Simulation summary

HfTi2W3N6 [P3m1] by PBE -> N(E) within ~0.4 eV of E_F 0.376 states/eV per atom
ordered Sn0.5Ge0.5Se [Cmc2_1, orthorhombic] by rev-vdW-DF2 -> calculated direct band gap 0.338 eV